Calculated properties

[r²SCAN+rVV10] PtAu₂In₂Bi₂ (C2/m): bare Drude plasma energy = 5.15 eV, lowest bare plasma energy over all polarisations = 4.24 eV, energy of the lowest-lying plasmon = 10.44 eV, localised surface plasmon Q factor (−ε_1/ε_2) for 633 nm light = 0.41, solar absorptance of an opaque sample = 31 %, VLT (10 nm film) = 17 %
[r2SCAN] Y₃CuGa₁₂ (P4/mmm): bare Drude plasma energy = 5.35 eV, lowest bare plasma energy over all polarisations = 3.86 eV, energy of the lowest-lying plasmon = 14.18 eV, localised surface plasmon Q factor (−ε_1/ε_2) for 633 nm light = 0.49, solar absorptance of an opaque sample = 27 %, VLT (10 nm film) = 12 %
[r2SCAN] SrLaPdAu (Amm2): bare Drude plasma energy = 3.98 eV, lowest bare plasma energy over all polarisations = 3.25 eV, energy of the lowest-lying plasmon = 9.24 eV, solar absorptance of an opaque sample = 45 %, VLT (10 nm film) = 36 %, width of the photon-energy range with hyperbolic dispersion = 0.00 eV
[r2SCAN] Hf₃Cu₄Si₄ (Immm): bare Drude plasma energy = 3.92 eV, lowest bare plasma energy over all polarisations = 3.75 eV, energy of the lowest-lying plasmon = 18.24 eV, solar absorptance of an opaque sample = 48 %, VLT (10 nm film) = 25 %, width of the photon-energy range with hyperbolic dispersion = 0.00 eV
[r2SCAN] Ba₃Ag₂Al₄ (C2/m): bare Drude plasma energy = 2.48 eV, lowest bare plasma energy over all polarisations = 1.78 eV, energy of the lowest-lying plasmon = 9.34 eV, solar absorptance of an opaque sample = 49 %, VLT (10 nm film) = 32 %, width of the photon-energy range with hyperbolic dispersion = 0.00 eV
[r2SCAN] La₂Pd₃Ge₂ (C2/m): bare Drude plasma energy = 3.56 eV, lowest bare plasma energy over all polarisations = 2.34 eV, energy of the lowest-lying plasmon = 12.93 eV, solar absorptance of an opaque sample = 46 %, VLT (10 nm film) = 28 %, width of the photon-energy range with hyperbolic dispersion = 0.00 eV
[r2SCAN] MgCo4Ge6 (I-42m): bare Drude plasma energy = 2.86 eV, lowest bare plasma energy over all polarisations = 1.78 eV, energy of the lowest-lying plasmon = 18.57 eV, solar absorptance of an opaque sample = 53 %, VLT (10 nm film) = 22 %, width of the photon-energy range with hyperbolic dispersion = 0.00 eV
[r2SCAN] LaNi3Pt2 (Cmmm): bare Drude plasma energy = 3.97 eV, lowest bare plasma energy over all polarisations = 3.66 eV, localised surface plasmon Q factor (−ε_1/ε_2) for 633 nm light = 0.20, solar absorptance of an opaque sample = 38 %, VLT (10 nm film) = 20 %, width of the photon-energy range with hyperbolic dispersion = 0.00 eV
[r2SCAN] MgMnCu₄In₂ (P4/mmm): bare Drude plasma energy = 6.45 eV, lowest bare plasma energy over all polarisations = 5.98 eV, energy of the lowest-lying plasmon = 12.72 eV, localised surface plasmon Q factor (−ε_1/ε_2) for 633 nm light = 0.13, solar absorptance of an opaque sample = 35 %, VLT (10 nm film) = 24 %
[r2SCAN] Sr2Mg2Ga (C2/c): bare Drude plasma energy = 2.58 eV, lowest bare plasma energy over all polarisations = 1.96 eV, energy of the lowest-lying plasmon = 9.99 eV, localised surface plasmon Q factor (−ε_1/ε_2) for 633 nm light = 0.56, solar absorptance of an opaque sample = 37 %, VLT (10 nm film) = 30 %
[r2SCAN] Sc₅AsSe₄ (Immm): bare Drude plasma energy = 5.21 eV, lowest bare plasma energy over all polarisations = 5.06 eV, energy of the lowest-lying plasmon = 18.39 eV, localised surface plasmon Q factor (−ε_1/ε_2) for 633 nm light = 0.21, solar absorptance of an opaque sample = 47 %, VLT (10 nm film) = 78 %
[r2SCAN] Ta₃C₂ (P3̄m1): bare Drude plasma energy = 2.68 eV, lowest bare plasma energy over all polarisations = 1.52 eV, energy of the lowest-lying plasmon = 23.67 eV, solar absorptance of an opaque sample = 43 %, VLT (10 nm film) = 20 %, width of the photon-energy range with hyperbolic dispersion = 0.00 eV
[r2SCAN] CaYSn₆ (P4/mmm): bare Drude plasma energy = 6.30 eV, lowest bare plasma energy over all polarisations = 6.10 eV, energy of the lowest-lying plasmon = 13.55 eV, localised surface plasmon Q factor (−ε_1/ε_2) for 633 nm light = 1.1, solar absorptance of an opaque sample = 21 %, VLT (10 nm film) = 18 %
[r2SCAN] ZrCo₄Al (F4̄3m): bare Drude plasma energy = 3.26 eV, energy of the lowest-lying plasmon = 16.55 eV, localised surface plasmon Q factor (−ε_1/ε_2) for 633 nm light = 0.16, solar absorptance of an opaque sample = 39 %, VLT (10 nm film) = 21 %, absorptive part ε_2 of the interband dielectric function averaged from 800 to 2500 nm = 51
[r²SCAN+rVV10] Pr₃TiSb₅ (P6₃/mcm): bare Drude plasma energy = 3.30 eV, lowest bare plasma energy over all polarisations = 2.15 eV, energy of the lowest-lying plasmon = 14.94 eV, solar absorptance of an opaque sample = 48 %, VLT (10 nm film) = 24 %, width of the photon-energy range with hyperbolic dispersion = 0.00 eV
[r²SCAN+rVV10] LiLaBi₂ (P4/nmm): bare Drude plasma energy = 4.20 eV, lowest bare plasma energy over all polarisations = 1.15 eV, energy of the lowest-lying plasmon = 12.86 eV, solar absorptance of an opaque sample = 50 %, VLT (10 nm film) = 31 %, width of the photon-energy range with hyperbolic dispersion = 0.49 eV
[r2SCAN] SrZr₅N₇ (Cmcm): bare Drude plasma energy = 2.37 eV, lowest bare plasma energy over all polarisations = 0.42 eV, energy of the lowest-lying plasmon = 1.25 eV, above-plasmon transparency window width = 0.14 eV, solar absorptance of an opaque sample = 67 %, VLT (10 nm film) = 80 %
[r2SCAN] Ca4Mg3Ag (P4/mmm): bare Drude plasma energy = 5.24 eV, lowest bare plasma energy over all polarisations = 4.94 eV, energy of the lowest-lying plasmon = 9.71 eV, localised surface plasmon Q factor (−ε_1/ε_2) for 633 nm light = 0.89, solar absorptance of an opaque sample = 29 %, VLT (10 nm film) = 46 %
[r2SCAN] WFeCo₂ (Fm3̄m): bare Drude plasma energy = 4.32 eV, energy of the lowest-lying plasmon = 17.70 eV, solar absorptance of an opaque sample = 46 %, VLT (10 nm film) = 16 %, absorptive part ε_2 of the interband dielectric function averaged from 800 to 2500 nm = 22
[r2SCAN] C15 NdMg₂: bare Drude plasma energy = 3.45 eV, energy of the lowest-lying plasmon = 11.04 eV, localised surface plasmon Q factor (−ε_1/ε_2) for 633 nm light = 0.45, solar absorptance of an opaque sample = 36 %, VLT (10 nm film) = 31 %, absorptive part ε_2 of the interband dielectric function averaged from 800 to 2500 nm = 46
[r2SCAN] Y₂HfRh₅Ga₂ (P4/mbm): bare Drude plasma energy = 3.81 eV, lowest bare plasma energy over all polarisations = 2.30 eV, energy of the lowest-lying plasmon = 12.98 eV, localised surface plasmon Q factor (−ε_1/ε_2) for 633 nm light = 0.05, solar absorptance of an opaque sample = 43 %, VLT (10 nm film) = 34 %
[r2SCAN] TaW₇ (R3̄m): bare Drude plasma energy = 6.40 eV, solar absorptance of an opaque sample = 38 %, VLT (10 nm film) = 19 %, width of the photon-energy range with hyperbolic dispersion = 0.00 eV, absorptive part ε_2 of the interband dielectric function averaged from 800 to 2500 nm = 27
[r2SCAN] MgHf2Zr (P4mm): bare Drude plasma energy = 3.72 eV, lowest bare plasma energy over all polarisations = 3.34 eV, energy of the lowest-lying plasmon = 15.83 eV, localised surface plasmon Q factor (−ε_1/ε_2) for 633 nm light = 0.24, solar absorptance of an opaque sample = 39 %, VLT (10 nm film) = 22 %
[r2SCAN] cubic perovskite SrTaO₃ (Pm3̄m): bare Drude plasma energy = 5.01 eV, energy of the lowest-lying plasmon = 2.63 eV, above-plasmon transparency window width = 1.83 eV, localised surface plasmon Q factor (−ε_1/ε_2) for 633 nm light = 3.4, solar absorptance of an opaque sample = 35 %, VLT (10 nm film) = 85 %